First-principles data

Formula & Symmetry & measured & Theory & Theoretical energy gap [eV] \\
\hline
InGaO$_{3}$ & R-3, no. 148 & InGaO3 (β-Ga2O3 type, C2/m): band gap = 3.3 eV (approximate) & r2SCAN meta-GGA & 2.43 \\
LiSbSe2 & Fdd2 & - & HSE06 hybrid DFT & 0.79 \\